- SrCuO4 (P-1): LDA+U (remark: doubtful) hole effective mass (harmonic mean over directions) 2.638 m₀
- ScZrSnC (P-6m2), (11-20) surface, 6.7 Å film: LDA DOS near EF (about ±0.2 eV) 0.631 states/eV per atom
- Ag1 Au3 Bi4 Sr4 (P-43m, No. 215): r²SCAN ρ 8.588 g/cm^3, avg. NN distance rNN 3.082 Å, lattice parameter a 7.143 Å, average distance from Au to its 8 nearest neighbors 3.089 Å, average distance from Ag to its 8 nearest neighbors 3.104 Å
- α-cristobalite GeO2 (P41212): optB86b-vdW (remark: doubtful: it includes the strain energy of another functional's geometry) formation energy per atom -1.61 eV atom⁻¹ [observed: GeO2 (phase not stated): formation enthalpy = -580 kJ/mol, or -2.004 eV/atom (298 K)]
- Ag4 Sc1 Ti1 (P4/mmm, No. 123), (1 0 1) face, d_slab = 12.8 Å: r²SCAN DOS near EF (about ±0.2 eV) 0.439 states/eV per atom, spin polarization near the Fermi level 9.59 %, highest spin magnetic moment among all atomic sites 1.378 μ_B
- Ac2 Br2 Si1 (P-3m1, No. 164), free-standing 2D crystal, 3-layer stack: r2SCAN+D3(BJ) avg. NN distance rNN 3.192 Å, distance between the outermost atomic planes 26.72 Å, average interlayer distance d 9.822 Å
- Fe1 Nb8 (Fmmm, No. 69), (0 0 1) face, d_slab = 13.6 Å: r2SCAN+rVV10 DOS near EF (about ±0.2 eV) 1.060 states/eV per atom
- Rh2Ge, (100) film, about 11 Å thick: PBEsol lattice parameter a 4.002 Å, lattice parameter b 7.575 Å, avg. NN distance rNN 2.473 Å, distance between the outermost atomic planes 10.08 Å
- Au4 Cu2 Zn3 (C2/m, No. 12), (0 0 1) face, d_slab = 11.8 Å: PBEsol surface energy σ 1.02 J m-2
- Ag3 Cu4 (P1, No. 1), neutral Ag-on-Cu antisite (Ag_Cu) (next to 6 Ag and 5 Cu), Cu-rich case, periodic cell with 35 atoms: PBEsol formation energy -0.09 eV
- Ba2 F2 Ge1 Te2 (P-4m2, No. 115), neutral F vacancy defect (Vac_F) (site 1 of 2), 28-atom cell, chemical potentials of the pure elements: r2SCAN+SOC formation energy 6.47 eV
- Zr3Ta2C5 (C2/m), (100) surface, 9.3 Å film: MACE-MPA-0 (machine-learned potential) surface energy σ 3.66 J m-2
- Au1 Pd8 Sn2 (C2/m, No. 12), (1 1 0) face, d_slab = 7.8 Å: HSE06 workfunction 4.55 eV
- Ca2Au3Bi (P6/mmm), Mg substituting for Ca (next to 12 Au and 2 Ca), 1 in 12: HSE06 (remark: doubtful) DOS near EF (about ±0.4 eV) 0.296 states/eV per atom
- MoSi2 (Pnma), (001) surface, 8.4 Å film: r2SCAN+SOC surface energy σ 2.76 J m-2
- Co1 Cu4 Pt3 (P-1, No. 2): PBEsol magnetization M 0.23 μ_B/atom
- VMn2Zn (P4/mmm), (110) surface, 4.1 Å film: LDA (remark: doubtful) workfunction 4.53 eV
- Sc2Ir3Ga (P-3m1), (10-10) surface, 3.8 Å film: rev-vdW-DF2 (remark: doubtful) DOS near EF (about ±0.2 eV) 0.384 states/eV per atom
- Pt6 Si1 Y2 (R-3m, No. 166): PET-OMAD-S (machine-learned potential) stiffness matrix element C44 52.15 GPa, ν_VRH 0.344, longitudinal sound speed in the polycrystalline material 4.219 km s⁻¹, shear sound speed (polycrystalline) 2.056 km s⁻¹, Debye characteristic temperature from elastic data 266.2 K
- Cu3 Na3 P2 S1 Se7 (P1, No. 1): r²SCAN conduction-band effective mass 0.26 m₀
- Au1 Ni2 Zn1 (Pmmn, No. 59), (1 0 0) face, d_slab = 6.4 Å: r²SCAN surface energy σ 1.51 J m-2
- Ge1 Ir1 Se1 (P21, No. 4), (0 0 1) face, d_slab = 14.2 Å: OFR2 (remark: doubtful: it includes the strain energy of another functional's geometry) surface energy σ 1.07 J m-2
- Fe1 Rh4 Si2 (R-3m, No. 166), (10-11) face, d_slab = 3.5 Å: rMS-RPBEl (remark: doubtful: it includes the strain energy of another functional's geometry) surface energy σ 2.10 J m-2
- Ge1 Sn2 Te4 (P-1, No. 2): PBEsol DOS near EF (about ±0.4 eV) 0.387 states/eV per atom